Computed values

| Crystal | Symmetry | Functional | μn computed using full matrix elements [cm2/V·s] |
|---|---|---|---|
| Zn₄OSe₃ | P4̄3m, #215 | full matrix elements in PBEsol, on HSE06's bands | 1000 |